Calculated properties

C13H14N2O3S (P-1)
functional: r²SCAN+rVV10
first-neighbor distance r(H–N): 1.02 Å
first-neighbor distance r(C–H): 1.08 Å
first-neighbor distance r(C–O): 1.21 Å
first-neighbor distance r(C–N): 1.33 Å
shortest C–C distance: 1.35 Å
first-neighbor distance r(C–S): 1.68 Å

Pt4Cu3Al (I4/mmm)
functional: r²SCAN
Pt-5d N(EF) per eV per Pt atom: 0.33
Cu-3d N(EF) per eV per Cu atom: 0.23
Al-3p N(EF) per eV per Al atom: 0.25